TiS (P-6m2), conduction electrons by r2SCAN + SOC (remark: The undoped crystal's own electrons and holes change the coefficient by 10 μV/K or more up to 10²¹ per cm³ at 300 K, up to 10²¹ at 600 K and up to 10²¹ at 900 K, and the second set's often at heavier doping and lower temperature too. Those values, of which some even have their sign reversed, hang on the overlap, and on giving electrons and holes the same relaxation time. r2SCAN can close a real gap. HSE06 gives these bands no gap) => Seebeck coefficient at 300 K (doping 1e+18 per cm³) 12 μV/K, Seebeck coefficient at 300 K (doping 1e+19 per cm³) 12 μV/K, Seebeck coefficient at 300 K (doping 1e+20 per cm³) 10 μV/K, Seebeck coefficient at 300 K (doping 1e+21 per cm³) -4 μV/K
Li8SnO6 (R-3), p-type transport by HSE06 + SOC => Seebeck coefficient at 300 K (doping 1e+18 per cm³) 780 μV/K, Seebeck coefficient at 300 K (doping 1e+19 per cm³) 582 μV/K, Seebeck coefficient at 300 K (doping 1e+20 per cm³) 384 μV/K, Seebeck coefficient at 300 K (doping 1e+21 per cm³) 192 μV/K